Simulation summary

* ZrCu2F8(001) slab [I222], Cu-terminated, with 2 F beneath, from the bulk band edges: HSE06 ionization potential (IP) 9.8 eV